Calculated properties

Compound, Symmetry, Method, Remark, Result
monoclinic K2CoBr4, P2_1/m, r2SCAN+U+rVV10 shifted to the HSE06 gap, -, threshold energy for direct absorption of 1 per micrometer 4.33 eV; calculated absorption onset relative to the band gap 0.09 eV; threshold energy for direct absorption of 10 per micrometer 4.49 eV; direct absorption coefficient at 589 nm 0.00 per μm; ideal PCE at 0.5 μm absorber thickness (direct transitions only) 0.0 %
tetragonal MgFe2Rh3, P4/mmm, DFT-r2SCAN, "metallic, and in good metals electrons carry most of the heat", bulk/shear modulus ratio 1.80; P-wave velocity VP 5.89 km/s; vt 3.33 km/s; Debye velocity 3.70 km/s; θ_Debye 458 K; amorphous limit of the lattice thermal conductivity 1.2 W/m-K